Simulation summary

| crystal | space group | case | method | remark | average electron effective mass [mₑ] |
|---|---|---|---|---|---|
| helium | #225 | - | rVV10 | doubtful: two programs disagree under rVV10 | 1.51 |
| ordered Cd₀.₅Zn₀.₅S | #156 | under biaxial strain of +2% in the (0001) plane, other dimensions fixed | DFT (PBEsol) | - | 0.14 |